DFT results

r²SCAN ΔSCF on r²SCAN+rVV10 geometries run on clean AlN(10-10) surface, C atom (in C2H7Si; bonded to 3 H and Si; one of 2 alike) of reacted SiHMe3 (split into C2H7Si (on Al and N) and CH3 (on Al)), 1.08 nm⁻² coverage (remark: its lab check passed, but had no case like this; other products may be lower) finished: C 1s BE (vs. E_vac of the adsorbate-free surface, one-point calibration to experiment) = 289.17 eV
PBEsol ΔSCF on r²SCAN+rVV10 geometries run on clean NiAl(110) surface, C atom (bonded to 3 H and Si; one of 2 alike) of intact adsorbed SiMe2(NMe2)2, 1.08 nm⁻² coverage (remark: its lab check passed, but had no case like this; the hole is probably overscreened in this small cell) finished: Fermi-referenced C 1s XPS binding energy calibrated to a single measured peak = 284.98 eV